Calculated properties

| crystal | symmetry | case | functional | result |
|---|---|---|---|---|
| CHfNTi | No. 109 | lattice fixed to that of HfZrCN | PBEsol+DMFT | largest long-lived d-shell local moment in the paramagnetic state 0.081 Bohr magnetons; largest instantaneous d-shell moment m_inst 1.486 Bohr magnetons; quasiparticle mass enhancement 1.136 |
| PdMn7 | Fm-3m | - | PBEsol+DMFT | largest long-lived d-shell local moment in the paramagnetic state 0.973 Bohr magnetons; largest instantaneous d-shell moment m_inst 2.285 Bohr magnetons; quasiparticle mass enhancement 2.299 |
| HfN4TaTi2 | No. 47 | - | PBEsol+DMFT | largest long-lived d-shell local moment in the paramagnetic state 0.140 Bohr magnetons; largest instantaneous d-shell moment m_inst 1.462 Bohr magnetons; quasiparticle mass enhancement 1.170 |
| AgAl2Co4Cu | No. 65 | - | PBEsol+DMFT | largest long-lived d-shell local moment in the paramagnetic state 0.900 Bohr magnetons; largest instantaneous d-shell moment m_inst 1.575 Bohr magnetons; quasiparticle mass enhancement 2.857 |
| Ge2LaRu | No. 166 | - | PBEsol+DMFT | largest long-lived d-shell local moment in the paramagnetic state 0.111 Bohr magnetons; largest instantaneous d-shell moment m_inst 1.483 Bohr magnetons; quasiparticle mass enhancement 1.098 |
| H6Rb3Rh | No. 225 | ε_[110] = -1.6%, uniaxial | PBEsol+DMFT | largest long-lived d-shell local moment in the paramagnetic state 0.013 Bohr magnetons; largest instantaneous d-shell moment m_inst 1.054 Bohr magnetons |
| TiNbCo10 | C2/m | - | PBEsol+DMFT | largest long-lived d-shell local moment in the paramagnetic state 0.590 Bohr magnetons; largest instantaneous d-shell moment m_inst 1.739 Bohr magnetons; quasiparticle mass enhancement 1.883 |
| B3Ru2 | No. 194 | - | PBEsol+DMFT | largest long-lived d-shell local moment in the paramagnetic state 0.065 Bohr magnetons; largest instantaneous d-shell moment m_inst 1.511 Bohr magnetons; quasiparticle mass enhancement 1.115 |
| FeNi3 | P4/mmm | on the lattice of FePt3 | PBEsol+DMFT | largest long-lived d-shell local moment in the paramagnetic state 2.883 Bohr magnetons; largest instantaneous d-shell moment m_inst 2.987 Bohr magnetons |
| hexagonal InNi3 | - | - | PBEsol+DMFT | largest long-lived d-shell local moment in the paramagnetic state 0.177 Bohr magnetons; largest instantaneous d-shell moment m_inst 1.002 Bohr magnetons; quasiparticle mass enhancement 1.855 |
| ClOV | No. 59 | - | PBEsol+DMFT | largest long-lived d-shell local moment in the paramagnetic state 1.969 Bohr magnetons; largest instantaneous d-shell moment m_inst 2.170 Bohr magnetons |
| ordered Ti0.25Hf0.25Zr0.5 | No. 123 | lattice fixed to that of ScHfZr2 | PBEsol+DMFT | largest long-lived d-shell local moment in the paramagnetic state 0.312 Bohr magnetons; largest instantaneous d-shell moment m_inst 1.665 Bohr magnetons; quasiparticle mass enhancement 1.105 |
| TaNbC2 | P-6m2 | - | PBEsol+DMFT | largest long-lived d-shell local moment in the paramagnetic state 0.057 Bohr magnetons; largest instantaneous d-shell moment m_inst 1.660 Bohr magnetons; quasiparticle mass enhancement 1.033 |
| CaNNi | No. 131 | - | PBEsol+DMFT | largest long-lived d-shell local moment in the paramagnetic state 0.182 Bohr magnetons; largest instantaneous d-shell moment m_inst 1.029 Bohr magnetons; quasiparticle mass enhancement 1.555 |
| CaO2Ru2S4 | No. 5 | - | PBEsol+DMFT | largest long-lived d-shell local moment in the paramagnetic state 0.274 Bohr magnetons; largest instantaneous d-shell moment m_inst 1.584 Bohr magnetons; quasiparticle mass enhancement 1.218 |
| NiRuY2Zn | No. 44 | (001) biaxial strain, ε = -1% | PBEsol+DMFT | largest long-lived d-shell local moment in the paramagnetic state 0.069 Bohr magnetons; largest instantaneous d-shell moment m_inst 1.443 Bohr magnetons; quasiparticle mass enhancement 1.121 |